Calculations on gaseous MoF4(OH)⁻ (anion of: tetrafluoro(hydroxo)molybdenum) with ωB97M-V//ωB97X-D3(BJ) yield a ground-state multiplicity of 3.

With HSE06 on r²SCAN geometries, we obtain for a Zn atom (bonded to 4 O; 3.55 Å from the defect) at interstitial H (charge -1; as H on metal; nearest metals Zn at 1.7 Å, In at 1.9 Å, Zn at 2.5 Å, In at 2.9 Å and Zn at 3.2 Å) in amorphous In-Ga-Zn oxide (In:Ga:Zn = 1:1:4) (remark: such values missed their lab check; a learned potential made the glass; usually not the lowest form at this charge) a ⁶⁷Zn quadrupolar coupling constant C_Q of -36.7 MHz.

Calculations on the surface reaction PtCl2(CO)2(ads) + SiH3(ads) → PtCl(CO)2(ads) + SiH3Cl(ads) on Si-terminated PtSi(011) (lattice parameters b < a < c) with r²SCAN+rVV10//rev-vdW-DF2 (remark: the same calculation in rev-vdW-DF2 missed its lab check; a pose with a barely broken bond is lower; the barrier may be far too high, as the path may not begin at the reactant's lowest pose; further bonds break past the saddle) yield an E_TS − E_IS, with the reactants adsorbed separately as the initial state of 0.43 eV.

With transition-state theory with Eckart tunneling on r²SCAN-D4//ωB97X-D3(BJ), we obtain for the gas-phase reaction SiCl3(CH2CH2CH3) + Si(NH2)3 → SiCl2(CH2CH2CH3) + SiCl(NH2)3 (second reactant: a molecular model of a K centre, which is a threefold Si with an unpaired electron; surface modeled: silicon nitride) (remark: not checked against measurements) a log10 rate constant (cm3 molecule-1 s-1, 100 °C, high-P limit) of -20.0, a log10 rate constant (cm3 molecule-1 s-1, 200 °C, high-P limit) of -19.1, a log10 rate constant (cm3 molecule-1 s-1, 300 °C, high-P limit) of -18.4 and a log10 rate constant (cm3 molecule-1 s-1, 400 °C, high-P limit) of -18.0.